DFT (LDA) run on PtAu7 [Fm-3m] finished: incompressibility = 200 GPa
PET-OMAD-S (machine-learned potential) run on ZrHfSi2 [Pmmn] finished: formation energy per atom = -0.59 eV per atom
MACE-MPA-0 (machine-learned potential) run on Lu2InGaO6 [P-6m2] finished: elastic stiffness constant C44 = 84.61 GPa
DFT (LDA) run on silver nitrate (AgNO3) [R-3c], fixed NaNO3 cell finished: average nearest-neighbor distance ⟨d_NN⟩ = 1.463 Å, average of the 6 shortest interatomic distances from the Ag site = 2.310 Å